Calculated properties

crystal; case; method; remark; energy of the dissociated state (two OH groups) relative to the molecular state [eV]
additional H2O unit in noncrystalline InGaZnO4 (present as the molecule or as two hydroxyl species); at a site beside a void where it rests at charge 0 as two hydroxyls, with O bonded to Ga at 1.87 Å, In at 2.23 Å, and O bonded to Zn at 1.99 Å, In at 2.12 Å; HSE06 (relaxed in HSE06); "a learned potential made the glass; not checked against measurements, and a related check on crystals missed; one site in one model"; -0.21